First-principles data

When the migration of a lattice Nb atom into a neighboring V_Nb site in cubic Nb$_{3}$Al in Pm$\bar{3}$n, #223 (jump distance 2.59 Å, fractional displacement (0.5, 0, 0)) is calculated with DFT (r2SCAN) (remark: not checked against measurements; the lattice has imaginary phonons in one or more functionals), the forward hop barrier is 0.30 eV.
We ran RPBE on the migration of a lattice Al atom into a neighboring V_Al site in monoclinic AuAl in P2$_{1}$/m, #11 (hop of 2.99 Å from Al Wyckoff position 2e (closest atom Au, 2.61 Å away) to a symmetry-equivalent position, Δr = (0.16, -0.5, 0.36) in reduced coordinates of the β = 92° cell) (remark: not checked against measurements) and found that its forward hop barrier is 0.58 eV.